DFT results

Task: estimate the SevenNet-l3i5 (machine-learned potential) result for Au2BiScO4 (P-3m1) (+0.75% biaxial strain in the (0001) plane).
Answer: energy relative to the unstrained cell 0.619 meV/atom and mean in-plane stress, positive in tension 0.792 GPa